CoIrAl2 in P4/mmm / PET-OMat-S (machine-learned potential) / enthalpy of formation -0.8 eV atom⁻¹
ordered Mo0.5W0.5SiC2 in P3m1, 2:2 superlattice / DFT-PBEsol / enthalpy of formation 0.3 eV atom⁻¹
RuCoZnGe in F-43m / DFT-r2SCAN (remark: doubtful: it includes the strain energy of another functional's geometry) / enthalpy of formation -0.1 eV atom⁻¹
Ge2STe in Cm / DFT (LDA) (remark: doubtful: it includes the strain energy of another functional's geometry) / enthalpy of formation -0.3 eV atom⁻¹
W4S4Se3Te in Pm / rev-vdW-DF2 / enthalpy of formation -0.7 eV atom⁻¹
IrPt2Cu3 in P3m1 / DFT-PBE / enthalpy of formation 0.0 eV atom⁻¹
ordered TaSi0.75Ge0.25 in Pmmm / MS2 (remark: doubtful: it includes the strain energy of another functional's geometry) / enthalpy of formation -0.1 eV atom⁻¹
ordered PdSi0.25Ge0.75 in Pm / PET-OMat-S (machine-learned potential) / enthalpy of formation -0.5 eV atom⁻¹
TiMoSSe2Te in Pm, 1 + 1 superlattice / r2SCAN+D3(BJ) / enthalpy of formation -0.9 eV atom⁻¹
GaCBr, sheet / PBE+D3(BJ) / enthalpy of formation 0.0 eV atom⁻¹
GdGeSn in I-4m2 / DFT-PBE / enthalpy of formation -0.5 eV atom⁻¹
TiCoPtAl in Pmmm / DFT-PBEsol / enthalpy of formation -0.7 eV atom⁻¹
Li2SrTaNbO7 in I4mm, 1:1 superlattice / DFT (LDA) (remark: doubtful: it includes the strain energy of another functional's geometry) / enthalpy of formation -3.1 eV atom⁻¹
TiWV2O8 in P2, 1:1 superlattice / DFT-PBEsol / enthalpy of formation -2.5 eV atom⁻¹
SnPbSi2CGe3 in Pm, 2:2 superlattice / DFT-PBE / enthalpy of formation 0.3 eV atom⁻¹
Sr2N in R-3m / r2SCAN+D3(BJ) (remark: doubtful: it includes the strain energy of another functional's geometry) / enthalpy of formation -0.8 eV atom⁻¹
ordered Ta0.5Nb0.5Se0.5S0.5Te in P3m1, 2:2 superlattice / rev-vdW-DF2 / enthalpy of formation -0.7 eV atom⁻¹
Fe2Co2PdPtNi2 in Pmmm, 1:1 superlattice / DFT-PBE (remark: doubtful: it includes the strain energy of another functional's geometry) / enthalpy of formation -0.1 eV atom⁻¹
ordered Cd0.5Hg0.5Se0.5Te0.5 in R3m / PET-MAD-S 1.6 (machine-learned potential) / enthalpy of formation -0.5 eV atom⁻¹
NbMoSSeTe2 in P3m1, 1:1 superlattice / DFT (LDA) (remark: doubtful: it includes the strain energy of another functional's geometry) / enthalpy of formation -0.6 eV atom⁻¹
FeB-type TiSi in Pnma / PET-OMat-S (machine-learned potential) / enthalpy of formation -0.8 eV atom⁻¹ [observed: formation enthalpy = -159 kJ/mol]
CoNi2Cu3 in P3m1 / DFT-r2SCAN (remark: doubtful: it includes the strain energy of another functional's geometry) / enthalpy of formation 0.0 eV atom⁻¹
In2Ga4AsPSb4 in P3m1, 1:1 superlattice / PET-MAD-S 1.6 (machine-learned potential) / enthalpy of formation -0.3 eV atom⁻¹
ordered Hf0.5Zr0.5C in C2/m / DFT-PBEsol / enthalpy of formation -1.0 eV atom⁻¹